compound & space group & theory & remark & excess enthalpy over a mechanical mixture of Pnma CaCO$_{3}$ and Pnma CdCO$_{3}$ [meV/atom] \\
\hline
Cd$_{3}$CaC$_{4}$O$_{12}$ & P-1 & GGA-PBE & doubtful: the cell and its end members may not have kept one structure & -1.574 \\